V3Ir5 in Amm2 by DFT-PBEsol (remark: without LO-TO splitting) => highest zone-center phonon 287 cm⁻¹
VTeSe in P2/m by r2SCAN+D3(BJ) => density 6.157 g/cm³, mean distance to the nearest neighbour 2.567 Å, mean distance from Te to its 3 nearest neighbours 2.702 Å, mean distance from Se to its 3 nearest neighbours 2.506 Å
RhCuAl4 intermetallic in P4/mcc by DFT-PBEsol => density of states within about 0.4 eV of the Fermi level 0.396 states/eV per atom
ordered CaOBr0.5Cl0.5 in C2/m by DFT (LDA) => volume 19.0 Å³ per atom